[r²SCAN with HSE06 band edges] rhombohedral perovskite lanthanum aluminate, point defect Niᵢ (remark: a lower state may be missing): zero-phonon energy for electron capture at a centre of charge +2 = 2.76 eV, reorganization energy for electron capture by the q = +2 defect = 1.18 eV, average phonon energy for electron capture in charge state +2 = 77 meV, lower limit of the Huang-Rhys parameter for electron capture at q = +2 = 15.3, classical barrier for electron capture by multiphonon emission at a center of charge +2 = 0.52 eV, full width at half maximum of the emission band at room temperature for electron capture at charge +2 = 0.75 eV